Simulation summary

NiSi in Pmmn, (101) top surface, current along [010], single crystal with fully diffuse surfaces, with the a axis shorter than b
functional: r2SCAN + a Boltzmann size-effect model
remark: not checked against measurements; its bulk resistivity comes from a calculation that missed its lab check
295 K resistivity of a 5 nm-thick film: 26.9 μΩ-cm
295 K resistivity of a 10 nm-thick film: 18.9 μΩ-cm
295 K resistivity of a 20 nm-thick film: 14.6 μΩ-cm

epitaxial Al strained to the in-plane lattice of Os(0001)
functional: r2SCAN+rVV10
lattice misfit of the film to the substrate, relative to the film's own fcc (111) (positive = film under tensile strain): -3.2 %

4H-SiC(0001) slab with one H atom bonded to each top-layer Si atom, Xe atom (no bond to the surface) of reacted XeF2 (split into Xe (with no bond to the surface), HF (with H from the slab, with no bond to the surface) and F (on Si)), coverage 1.02 per nm²
functional: PBEsol ΔSCF on r2SCAN+rVV10 geometries
remark: not checked against measurements; other products may be lower
Xe 3d5/2 BE shift from Xe with 2 bonded F neighbors in XeF2 vapor: -4.36 eV

free-standing HfO2 slab (parent phase: monoclinic P21/c, orientation: (-101), cation layers: 5), bare
functional: LDA on r2SCAN+rVV10 geometries
remark: not checked against measurements
surface energy σ (mean of both faces): 1.72 J m⁻²
relative energy with the bulk monoclinic (P21/c) phase set to zero: 744.1 meV per cation
magnitude of the vacuum-level step across the film: 0.00 eV

gas-phase ion-pair formation e⁻ + Hf(OEt)4 → Hf(OEt)3⁺ + OEt⁻ + e⁻
functional: ωB97M-V//ωB97X-D3(BJ)
remark: not checked against measurements
0 K thermochemical limit for the reaction: 9.32 eV

Mo (110), bare, reaction Mo(PhEt)2 → C16H19Mo* + H* (by C-H scission; Mo(PhEt)2 = bis(ethylbenzene)molybdenum) at a full inhibitor layer of acetic acid (bound by AcOH → C2H3O* + O* + ½ H2; 3.9 per nm²), 1.54 nm² cell
functional: rev-vdW-DF2//r2SCAN+rVV10
remark: not checked against measurements; its electronic state is in doubt
energy barrier with respect to the adsorbed state: 2.85 eV

SiF3-N(SiH3)2 + HCl reaction in water (Si–N bond breaking, silicon nitride cluster model), 3 further explicit waters, etchant at 1 mol/L, its parts already together, associative path
functional: ωB97M-V/SMD//B3LYP-D4
remark: this method missed its lab check; ωB97M-V's Si-N barriers are far below those from measured etch rates
ΔG‡ component at 25 °C from the electronic energy in vacuum: 26.1 kJ mol⁻¹
solvation part of ΔG_act (continuum model, T = 25 °C): -24.8 kJ mol⁻¹
ΔZPE‡ at 25 °C: -3.2 kJ mol⁻¹
thermal enthalpy part of the Gibbs energy barrier at 25 °C: -0.6 kJ mol⁻¹
-TΔS term in the Gibbs free energy barrier at 25 °C: 56.4 kJ mol⁻¹

reaction Ru(cymene)(chd)* → Ru(cymene)* + chd* on Ru(0001), chd: 1,3-cyclohexadiene, cymene: p-cymene
functional: RPBE//rev-vdW-DF2
remark: the path may rise further; only an estimate, as no saddle converged
saddle-point energy with respect to the gaseous reactant: 1.79 eV

gaseous Ni(allyl)2⁺, doublet, cation of: bis(allyl)nickel
functional: ωB97X-D3(BJ)
ZPVE: 3.896 eV

gas-phase ion-pair formation e⁻ + RhCp(chd) → Rh(chd)⁺ + Cp⁻ + e⁻, chd: 1,3-cyclohexadiene
functional: PBE0-D3(BJ)//ωB97X-D3(BJ)
remark: not checked against measurements
0 K thermochemical limit for the reaction: 8.49 eV

Ru2Al3 in I4/mmm, point defect V_Ru
functional: RPBE + transition-state theory with r2SCAN vibrations
remark: the same calculation in r2SCAN missed its lab check on diffusion in compounds; uses lower magnetic states in which it wasn't relaxed
log₁₀(D_d / cm² s⁻¹) of the defect itself at 300 °C, perpendicular to the c axis: -22.6

amorphous InGaZnO4 with 6.9 OH per nm², reaction MoO2Cl2 → MoO2Cl* + Cl* at a full inhibitor layer of aniline (bound by aniline + OH* → C6H6N* + H2O; 4.3 per nm²), less one molecule per cell,, 1.16 nm² cell
functional: rev-vdW-DF2//r2SCAN+rVV10
remark: not checked against measurements; one patch of a glass that a learned potential made; the slab has a lower form
TS energy relative to separated reactants: 0.22 eV
energy barrier with respect to the adsorbed state: 1.03 eV
reaction energy before product desorption, relative to the separated reactants: -0.38 eV

pair of neutral Re atoms in vacuum, lowest electronic state found, relative to the separate atoms
functional: scalar-relativistic MP2
remark: not checked against measurements; lacks spin-orbit coupling, which matters here; less sure, as one determinant describes the pair poorly
interatomic potential at 1.2 Å: 99.30 eV

F-exchanged Si(110):H (one H per top Si atom) with 9.6 H per nm² converted to F, reaction H(surface) + 1/2 F2(g) → F(surface) + 1/2 H2(g), 1.25 nm² cell
functional: r2SCAN+rVV10
remark: this method missed its lab check on metals
mean ΔE_rxn from zero up to this coverage: -3.77 eV

alpha-quartz SiO2, nearest-neighbor V_Si–F_O pair, charge -1, C1 symmetry, local vibrational mode: the highest of 2, mainly a stretch of O-O, in a phonon gap
functional: RPBE at r2SCAN's lattice
remark: its lab check passed, but had no case like this
harmonic wavenumber: 941 cm^-1

elementary step CH2CCHCCH* → CH2CCHCC* + H* at the Al/Rh-terminated (110) surface of RhAl
functional: harmonic transition-state theory on optB88-vdW//rev-vdW-DF2
remark: the same calculation in rev-vdW-DF2 missed its lab check on barriers
log10 k_f(200 °C) in s⁻¹: 2.3
log10 k_f(300 °C) in s⁻¹: 4.2
log10 k_f(400 °C) in s⁻¹: 5.6
log10 of the reverse rate constant in s⁻¹ at 300 °C, per site at unit coverages: 7.2
log10 of the reactive uptake coefficient per gas-surface collision at T = 300 °C: 0.0

elementary step CH2CH* → C2H2* + H* at the N/Ti-terminated (100) surface of TiN
functional: harmonic transition-state theory on rev-vdW-DF2
remark: this method missed its lab check on barriers
log10 k_f(200 °C) in s⁻¹: -4.1
log10 k_f(300 °C) in s⁻¹: -1.4
log10 k_f(400 °C) in s⁻¹: 0.5
log10 of the reverse rate constant in s⁻¹ at 300 °C, per site at unit coverages: 10.8

process e⁻ + Co(C2H4) → Co⁻ + C2H4 (DEA, gas phase)
functional: ωB97M-V//ωB97X-D3(BJ)
remark: not checked against measurements; a ground state's spin is unsure; spin-contaminated
0 K thermochemical limit for the reaction: -0.19 eV

one In atom on free-standing monolayer h-BN with a six-atom hole (one ring)
functional: RPBE on r2SCAN+rVV10 geometries
remark: the same calculation in r2SCAN+rVV10 missed its lab check
E_ads at the most favorable site, referenced to the isolated atom, positive for binding: 3.50 eV
most favourable site energy, adatom on the perfect sheet taken as zero: -3.61 eV

bulk InP (F-43m) in which 3.7% of the phosphorus sites are occupied by tellurium (impurity density 7.3×10²⁰ cm⁻³), periodic array of neutral dopants, at the undoped r2SCAN+rVV10 lattice, no spin-orbit coupling
functional: LAK on r2SCAN geometries
remark: the same calculation in HSE06 missed its lab check
computed electron-induced band gap change in the pristine host (jellium model, equal carrier density): -0.006 eV

gaseous SnCl2(thf)⁻, doublet, in loosely held pieces, anion of: dichloro(tetrahydrofuran)tin
functional: ωB97X-D3(BJ)
Hirshfeld charge of the tin atom: -0.10 e
lowest net atomic charge on Cl from Hirshfeld population analysis: -0.38 e
most positive stockholder (Hirshfeld) charge of any Cl atom: -0.36 e
integrated spin density on the Sn atom (Hirshfeld partitioning): 0.86
Hirshfeld atomic spin population of each Cl: 0.05

decomposition of surface-bound CH3C(C)CH3 to surface-bound CH3C(C)CH2 and hydrogen adatom on W(110)
functional: RPBE//rev-vdW-DF2
intrinsic activation energy of the surface step, from the adsorbed reactant: 0.63 eV

zinc-blende BP in F-43m, point defect Cr_i, neutral
functional: HSE06 (partly with r2SCAN force constants) + T-matrix and Boltzmann transport
remark: the same calculation in r2SCAN missed its lab check; from a small supercell, whose images affect the defect strongly
defect concentration giving Δκ_L/κ_L,0 = −10% at 300 K: 2.6e+18 cm⁻³
defect concentration giving Δκ_L/κ_L,0 = −50% at 300 K: 3.9e+19 cm⁻³

bulk InP (F-43m) in which 1.56% of the phosphorus sites are occupied by selenium (impurity density 3.1×10²⁰ cm⁻³), periodic array of neutral dopants, at the undoped r2SCAN+rVV10 lattice, no spin-orbit coupling
functional: r2SCAN
remark: not checked against measurements; the sampled k-points may miss some valleys
Fermi level position above the CBM: 0.830 eV